Formula, Space group, System, Method, Remark, Result
rhombohedral AlGa2In3N6, "R3, No. 146", "Cd dopant on a Ga site (Cd(Ga)) (site 1 of 2), substituted fraction x = 1/4", DD-r2SCANH, doubtful, calculated widest gap in the density of states around EF 1.352 eV; net spin magnetisation per cell 0.000 Bohr magnetons; maximum local spin moment 0.125 Bohr magnetons
(010) monoclinic AlGaTe3 surface, "Cc, No. 9", 12.6 Å slab, PBEsol, -, calculated lowest direct bandgap 1.058 eV
(110) tetragonal Cr5Mo4 surface, "I4/mmm, No. 139", 18.9 Å slab, HSE06, -, calculated energy gap 0.00 eV
tetragonal Ru2Ti3, "P4/mmm, No. 123", "neutral antisite Ru on the Ti sublattice (Ru(Ti)) (site 2 of 4), 40-atom supercell, Ru-rich conditions", r2SCAN, -, formation enthalpy -2.12 eV
monoclinic Cd2Cl6Mg, "C2/m, No. 12", -, SevenNet-l3i5+D3(BJ) (machine-learned potential), -, wavenumber of the lowest-lying optical phonon at the Brillouin zone centre (negative if imaginary) 36.82 cm^-1
orthorhombic GePt4Y, "Pmma, No. 51", -, r2SCAN+SOC, -, density of states within about 0.4 eV of the Fermi energy 0.338 states/eV per atom
trigonal As2In6N3P, "P3m1, No. 156", "Zn dopant on an In site (Zn(In)) (site 1 of 6), substituted fraction x = 1/18", r2SCAN, -, substitutional energy -0.10 eV
Ba5Sb4, Cmce, -, PET-OMat-S+D3(BJ) (machine-learned potential), -, V/N 40.2 Å³ per atom